Computed values

At the HSE level, C on O's site in monoclinic HfO2 [P21/c] (charge +3, spin 1/2, on the O site with 3 Hf at a mean 2.08 Å, about C1 symmetry, nucleus: O with 1 C at 1.38 Å and 2 Hf at 2.20 Å, 1.38 Å from the atom with the most spin) shows an isotropic ¹⁷O HFCC of -12.1 MHz, an axial component of the ¹⁷O hyperfine tensor, (A∥ − A_iso)/2 of -18.9 MHz, an electric quadrupole interaction constant eQV_zz/h of O-17 of -7.38 MHz, an electric field gradient asymmetry parameter of 0.61, a site spin magnetisation (Voronoi-cell integration) of 0.107 electrons and a s contribution to the site's PAW-sphere spin magnetisation of 0.002 electrons.
According to DD-PBE0 on HSE06 geometries, C on O's site next to a vacancy of O in alpha-Al2O3 [R-3c] (charge +1, spin 1/2, about C1 symmetry, nucleus: O with 4 Al at 1.86 to 1.99 Å, 2.67 Å from the atom with the most spin) has an isotropic ¹⁷O HFCC of -26.1 MHz, an axial component of the ¹⁷O hyperfine tensor, (A∥ − A_iso)/2 of -5.24 MHz, an electric quadrupole interaction constant eQV_zz/h of O-17 of 2.20 MHz and a site spin magnetisation (Voronoi-cell integration) of 0.034 electrons.
According to DD-PBE0 on HSE06 geometries, Ga substituting for Si next to P substituting for Si in quartz (SiO₂) [P3₂21, #154] (charge -1, spin 1/2, about C1 symmetry, nucleus: O with 1 Si at 1.61 Å and 1 P at 1.69 Å, 1.69 Å from the atom with the most spin) (remark: this charge is never the stable one) has an isotropic ¹⁷O HFCC of -157 MHz, an axial component of the ¹⁷O hyperfine tensor, (A∥ − A_iso)/2 of -28.4 MHz, an electric quadrupole interaction constant eQV_zz/h of O-17 of -6.17 MHz and a site spin magnetisation (Voronoi-cell integration) of 0.175 electrons.